First-principles data

Within MS-B86bl, a two-dimensional structure of InAt3 in C2/m (2L) (remark: doubtful) is found to have an electron effective mass of 1.03 electron masses.
K2LaReN4 in I-4 was studied in r2SCAN, where its hole mass (harmonic mean over directions) equals 2.535 m_e.
Within MS1, a (110) film of PtAuGa2 (about 9 Å thick (on the ordered crystal's own axes)) is found to have a work function of 4.27 eV.
Within LDA, Ta substituting for Nb in a sheet of NbAsSe5 (1 in 4) is found to have a density of states within about 0.4 eV of the Fermi level of 0.352 states/eV per atom.